Computed values

Q: What does mTASK give for LaThN2I (space group P21/m)?
A: The electron effective mass is 1.06 electron masses.

Task: estimate the hybrid DFT (HSE06) result for Mg4Se3Te (space group Cm).
Answer: formation energy -1.31 eV per atom

Q: What does hybrid DFT (HSE06) give for CaMgZn2Al (space group I-4m2) (+1.5% biaxial strain in the (001) plane)?
A: The density of states within about 0.2 eV of the Fermi level is 0.394 states/eV per atom and the mean in-plane stress, positive in tension is 0.713 GPa.

Q: What does hybrid DFT (HSE06) give for Pd2CuSn (space group I4/mmm) (-1.5% biaxial strain in the (010) plane)?
A: The density of states within about 0.2 eV of the Fermi level is 0.303 states/eV per atom, the mean Fermi velocity is 10.02 10⁵ m/s and the mean in-plane stress, positive in tension is -1.252 GPa.